Crystal; System; Theory; Remark; Thermodynamic transition level ε(+1/-1) relative to the valence band maximum of amorphous Si3N4 [eV]
missing N atom near the SiO2-on-Si3N4 interface; 0.3 Å from interface 2 in a-Si3N4, coordinated by 3 Si; DFT (r2SCAN); "one site in one model; the same calculation in HSE06 missed its lab check"; 2.03